Within MACE-MPA-0 (machine-learned potential), ZrTaNb9 (Cm, #8) is found to have a volume of 18.7 Å³/atom. Within GGA-PBEsol, NiZrP2 (P4/nmm) is found to have a volume of 14.1 Å³/atom.